crystal, space group, system, functional, remark, result
CsNaSb, I4/mmm, "(100) surface, 8.2 Å film", r²SCAN+rVV10, -, calculated bandgap energy 0.00 eV
ScNi2Zn, "P4/mmm, No. 123", "(110) facet, 11.0 Å film", MACE-MPA-0 (machine-learned potential), -, γ_surf 1.20 J m⁻²
Bi3O4I, "P4/mmm, No. 123", -, DD-RSH-CAM, -, calculated bandgap energy 2.43 eV
MnFe2Co, -, "(11-20) slab, about 7 Å thick, with Ni for the outermost Mn", PBEsol, doubtful, magnetic moment 1.05 μB per atom
CuSiAsS, "R3m, No. 160", -, v2-sregTM, doubtful: the gap is so narrow that the bands may be inverted, harmonic mean of the directional hole effective masses 0.373 m_e
IrIn, "C2/m, No. 12", "(010) facet, 4.4 Å film", LDA, -, electronic DOS in a window of about ±0.2 eV centered on the Fermi energy 0.900 states/eV per atom
Mg4RhGa, I4/mcm, -, PBEsol, -, electronic DOS in a window of about ±0.4 eV centered on the Fermi energy 0.385 states/eV per atom
In3Au3PdSn2, "P3m1, No. 156", -, r2SCAN, -, electronic DOS in a window of about ±0.4 eV centered on the Fermi energy 0.331 states/eV per atom
KTlCl4, I41/a, "(001) surface, 7.5 Å film", PBEsol, -, γ_surf 0.08 J m⁻²
ordered GaP0.125As0.875, "Fmm2, No. 42", -, HISS, -, calculated maximum gap around the Fermi energy 1.933 eV; calculated gap between the highest occupied and lowest unoccupied levels 1.933 eV
InSn2Sb3, "I4/mmm, No. 139", "antimony-site sulfur (S_Sb) (next to 1 In and 5 Sn), 1 in 15", LDA, doubtful: it includes the strain energy of another functional's geometry, ΔE_sub -1.00 eV
V4FeGe3, "I4/mcm, No. 140", "(100) facet, 9.4 Å film", BEEF-vdW, doubtful, magnetic moment 0.44 μB per atom